thermal ALD of Ni on Ni(111) from Ni(tmeda)Cl2, then Si2H6, doses: 10 Pa for 2 s then 100 Pa for 10 s, with 5 s purges, tmeda: tetramethylethylenediamine | a mean-field microkinetic model on optB88-vdW//rev-vdW-DF2 (worse than guessing on published processes) (remark: this model missed its lab check; the model has no sink for the precursor's carbon, so any that stays limits growth; some by-products' volatility is assumed; self-limited growth, with solid C favoured) | net growth per cycle (GPC) of Ni at 300 °C 12 atoms/nm² | net growth per cycle (GPC) of Ni at 400 °C 14 atoms/nm²
thermal ALD of NiSi on Ni/Si-terminated NiSi(010) (axes b < a < c) from NiCp2, then SiH2I2, doses: 10 Pa for 2 s then 100 Pa for 10 s, with 5 s purges | a mean-field microkinetic model on optB88-vdW//rev-vdW-DF2 (worse than guessing on published processes) (remark: this model missed its lab check; growth from the precursor alone may be false; the model has no sink for the precursor's carbon, so any that stays limits growth; some by-products' volatility is assumed; self-limited growth, with solid SiC favoured; not yet steady) | net growth per cycle (GPC) of Ni at 200 °C 0.53 atoms/nm² | net growth per cycle (GPC) of Si at 200 °C 0.54 atoms/nm²